{"formula": "cubic SrF2 (1 1 0) surface", "case": "10.4 Å film", "xc": "r2SCAN", "specific surface energy [J/m²]": 0.7, "measured": "SrF2 (fluorite, Fm-3m): surface energy 0.42 J/m² (controlled cleavage)"}
{"formula": "ordered PtGe0.5Si0.5 (0 1 0) surface", "sg": "Pmc21", "case": "6.1 Å film", "xc": "r2SCAN", "remark": "doubtful: it includes the strain energy of another functional's geometry", "specific surface energy [J/m²]": 1.8}
{"formula": "B2 ScRu (1 1 0) surface", "case": "13.6 Å film", "xc": "PBEsol", "remark": "doubtful: it includes the strain energy of another functional's geometry", "specific surface energy [J/m²]": 2.2}
{"formula": "BaIn2Al2 (0 1 0) surface", "sg": "Imm2", "case": "9.5 Å film", "xc": "PBEsol", "specific surface energy [J/m²]": 0.7}
{"formula": "HfMoAs2 (0 1 0) surface", "sg": "Imm2", "case": "7.1 Å film", "xc": "PET-OMAD-S (machine-learned potential)", "specific surface energy [J/m²]": 1.8}
{"formula": "FeNiB2 (0 1 0) surface", "sg": "Pmn21", "case": "5.2 Å film", "xc": "LDA", "remark": "doubtful: it includes the strain energy of another functional's geometry", "specific surface energy [J/m²]": 3.0}
{"formula": "Li2VMoO4", "sg": "C2/m", "case": "(010) surface, 6.9 Å film", "xc": "PBEsol", "specific surface energy [J/m²]": 1.7}
{"formula": "PtInAl (1 1 0) surface", "sg": "F-43m", "case": "4.4 Å film", "xc": "PBE", "specific surface energy [J/m²]": 0.9}
{"formula": "ZrTaIr2Si2 (1 0 0) surface", "sg": "Pmn21", "case": "7.8 Å film", "xc": "PBE", "specific surface energy [J/m²]": 2.6}
{"formula": "WNbO4 (0 1 0) surface", "sg": "Cmmm", "case": "10.6 Å film", "xc": "PBEsol", "specific surface energy [J/m²]": 1.3}
{"formula": "rocksalt TaC (0 0 1) surface", "case": "8.9 Å film", "xc": "MS2", "remark": "doubtful: it includes the strain energy of another functional's geometry", "specific surface energy [J/m²]": 1.8, "measured": "TaC (phase not stated): mean surface energy 1.29 J/m² (1373 K)"}
{"formula": "ordered CdS0.5Se0.5 (1 0 0) surface", "sg": "Pmn21", "case": "4.2 Å film", "xc": "PET-OMAD-S (machine-learned potential)", "specific surface energy [J/m²]": 0.3}
{"formula": "SrMgScCd (1 1 0) surface", "sg": "P4mm", "case": "5.2 Å film", "xc": "SevenNet-l3i5 (machine-learned potential)", "specific surface energy [J/m²]": 0.4}
{"formula": "zinc-blende GaSb", "sg": "F-43m", "case": "(110) surface, 13.0 Å film", "xc": "PBE+D3(BJ)", "remark": "doubtful: it includes the strain energy of another functional's geometry", "specific surface energy [J/m²]": 0.7}
{"formula": "TiTaCN (11-20) surface", "sg": "R3m", "case": "7.7 Å film", "xc": "PBEsol", "specific surface energy [J/m²]": 3.3}
{"formula": "TiSiC2 (11-20) surface", "sg": "P3m1", "case": "8.1 Å film", "xc": "SevenNet-l3i5 (machine-learned potential)", "specific surface energy [J/m²]": 1.6}
{"formula": "ordered ZnS0.5Se0.5 (0 1 0) surface", "sg": "Cm", "case": "9.7 Å film", "xc": "PBE", "remark": "doubtful: it includes the strain energy of another functional's geometry", "specific surface energy [J/m²]": 0.5}
{"formula": "Ga", "sg": "Cmce", "case": "(010) surface, 11.7 Å film", "xc": "r2SCAN", "remark": "doubtful: it includes the strain energy of another functional's geometry", "specific surface energy [J/m²]": 1.1, "measured": "Ga (Cmce): mean surface energy 0.767 J/m² (283 to 293 K)"}
{"formula": "Ga2GeSiO7 (0 1 0) surface", "sg": "Cm", "case": "8.1 Å film", "xc": "PET-OMAD-S (machine-learned potential)", "specific surface energy [J/m²]": 1.3}
{"formula": "AuSn2", "sg": "Fm-3m", "case": "(111) surface, 7.7 Å film", "xc": "LDA", "specific surface energy [J/m²]": 0.5}
{"formula": "monoclinic GaAlO3", "sg": "C2/m", "case": "(100) surface, 17.5 Å film", "xc": "PET-OMAD-S+D3(BJ) (machine-learned potential)", "specific surface energy [J/m²]": 1.1}
{"formula": "ZrN (10-10) surface", "sg": "P63/mmc", "case": "5.5 Å film", "xc": "PBEsol", "specific surface energy [J/m²]": 1.7}
{"formula": "Li5Mg (10-10) surface", "sg": "P-62m", "case": "4.6 Å film", "xc": "SevenNet-0 (machine-learned potential)", "specific surface energy [J/m²]": 0.4}
{"formula": "ordered AlP0.5As0.5 (11-20) surface", "sg": "R3m", "case": "7.9 Å film", "xc": "PET-OMAD-S (machine-learned potential)", "specific surface energy [J/m²]": 0.9}
{"formula": "HfSnS4", "sg": "Imma", "case": "(110) surface, 5.1 Å film", "xc": "optB88-vdW", "remark": "doubtful: it includes the strain energy of another functional's geometry", "specific surface energy [J/m²]": 0.5}
{"formula": "ScAuGe (11-20) surface", "sg": "P63mc", "case": "8.7 Å film", "xc": "WC", "remark": "doubtful: it includes the strain energy of another functional's geometry", "specific surface energy [J/m²]": 1.6}
{"formula": "RuIr (11-20) surface", "sg": "P-6m2", "case": "8.1 Å film", "xc": "PBEsol", "specific surface energy [J/m²]": 3.8}
{"formula": "PrFe2GaSb (1 0 0) surface", "sg": "I4mm", "case": "4.1 Å film", "xc": "LDA", "remark": "doubtful", "specific surface energy [J/m²]": 1.4}
{"formula": "TiPdGe (10-10) surface", "sg": "P-62m", "case": "13.2 Å film", "xc": "PET-OMAD-S (machine-learned potential)", "specific surface energy [J/m²]": 1.7}
{"formula": "CaCo2Ge2", "sg": "I4/mmm", "case": "(101) surface, 7.4 Å film", "xc": "PET-OMat-S (machine-learned potential)", "specific surface energy [J/m²]": 1.3}
{"formula": "PtPdSi2", "sg": "Pmc21", "case": "(010) surface, 6.0 Å film", "xc": "WC", "remark": "doubtful: it includes the strain energy of another functional's geometry", "specific surface energy [J/m²]": 2.1}
{"formula": "chalcopyrite MgSnP2 (1 1 0) surface", "case": "4.2 Å film", "xc": "PBE", "specific surface energy [J/m²]": 0.6}